{"formula": "K2NaVO8", "sg": "I-42m", "xc": "DFT-PBEsol", "remark": "doubtful: the cell and its end members may not have kept one structure", "energy of mixing from K3VO8 and Na3VO8 in the I-42m structure [meV/atom]": 23.30}